formula & symmetry & method & remark & result \\
\hline
HgMg3SeTe3 & Amm2 & MS0 & - & direction-averaged hole mass mh (harmonic mean) 0.305 m₀ \\
Sn6SSeTe4 & P3m1, No. 156 & HLE17 & - & direction-averaged hole mass mh (harmonic mean) 0.252 m₀ \\
GeAs2S4 & R-3m, No. 166 & rVV10 & - & direction-averaged hole mass mh (harmonic mean) 0.450 m₀; modulus of rigidity (Hill average) 26.64 GPa; Young's modulus (Voigt–Reuss–Hill average) 66.74 GPa; elastic constant C11 108.0 GPa; elastic constant C12 39.94 GPa \\
CsRbLi2Br3Cl & Amm2, No. 38 & rSCAN & doubtful & direction-averaged hole mass mh (harmonic mean) 1.890 m₀ \\
Li2AlGaSe4 & I-4, No. 82 & r2SCAN & - & direction-averaged hole mass mh (harmonic mean) 0.557 m₀ \\
HgI2Br & P1, No. 1 & r2SCAN+D3(BJ) & doubtful & direction-averaged hole mass mh (harmonic mean) 1.472 m₀ \\
TeAsBr & P3m1, No. 156 & LDA & - & direction-averaged hole mass mh (harmonic mean) 0.536 m₀; modulus of rigidity (Hill average) 20.72 GPa; Young's modulus (Voigt–Reuss–Hill average) 51.75 GPa; elastic constant C11 83.11 GPa; elastic constant C12 21.37 GPa \\
Mg2AgInS4 & Cm & PBEsol & doubtful & direction-averaged hole mass mh (harmonic mean) 0.816 m₀ \\
GaAlIn3BAs6 & Cm, No. 8 & r2SCAN+D3(BJ) & doubtful: the gap is so narrow that the bands may be inverted & direction-averaged hole mass mh (harmonic mean) 0.106 m₀ \\
TiGe3C4 & P3m1 & GLLB-SC & - & direction-averaged hole mass mh (harmonic mean) 0.516 m₀ \\
CsRbLi2Hg2S4 & Cmm2 & PBEsol & doubtful & direction-averaged hole mass mh (harmonic mean) 1.391 m₀ \\
AlVO4 & C2/m & WC & doubtful & direction-averaged hole mass mh (harmonic mean) 3.256 m₀ \\
BaTlO6I & P312, No. 149 & PBEsol & doubtful & direction-averaged hole mass mh (harmonic mean) 5.334 m₀ \\
YScAlN3 & P3m1, No. 156 & vdW-DF-cx & doubtful: the gap is so narrow that the bands may be inverted & direction-averaged hole mass mh (harmonic mean) 0.426 m₀ \\
MgCu2SiSeTe3 & Cm, No. 8 & r2SCAN & - & direction-averaged hole mass mh (harmonic mean) 0.329 m₀ \\
aluminum niobate & Pnc2, No. 30 & MVS & - & direction-averaged hole mass mh (harmonic mean) 2.035 m₀ \\
Sr6SiO8 & Fm-3m & r2SCAN & - & direction-averaged hole mass mh (harmonic mean) 1.325 m₀ \\
Mg2CdZnTe4 & R3m, No. 160 & r2SCAN & - & direction-averaged hole mass mh (harmonic mean) 0.350 m₀ \\
Zn3MoN4 & I-42m, No. 121 & LDA & doubtful & direction-averaged hole mass mh (harmonic mean) 0.787 m₀ \\
Ag2Cu2TiSe4 & I-42m & PBEsol & - & direction-averaged hole mass mh (harmonic mean) 0.737 m₀; modulus of rigidity (Hill average) 22.41 GPa; Young's modulus (Voigt–Reuss–Hill average) 60.03 GPa; elastic constant C11 90.51 GPa; elastic constant C12 41.65 GPa \\
CsZnP & P-6m2 & r2SCAN & - & direction-averaged hole mass mh (harmonic mean) 0.260 m₀ \\
RbCN & Pmmn & LDA & - & direction-averaged hole mass mh (harmonic mean) 2.828 m₀; modulus of rigidity (Hill average) 5.07 GPa; Young's modulus (Voigt–Reuss–Hill average) 14.00 GPa; Hill-averaged Poisson ratio 0.381; polycrystalline longitudinal sound velocity 3.173 km/s \\
MgAg2Te2 & P-3m1, No. 164 & r2SCAN & - & direction-averaged hole mass mh (harmonic mean) 0.451 m₀; modulus of rigidity (Hill average) 21.21 GPa; Young's modulus (Voigt–Reuss–Hill average) 56.15 GPa; elastic constant C11 74.28 GPa; elastic constant C12 45.44 GPa \\
Zn2SnSiSbP3 & P1, No. 1 & r2SCAN & - & direction-averaged hole mass mh (harmonic mean) 0.206 m₀; highest zone-center phonon frequency of the computed cell 447.7 1/cm; energy of mixing ΔE_mix (reference states: Zn2SnSiP4 and Zn2SnSiSb4, both in space group I-4) 40.08 meV atom⁻¹ \\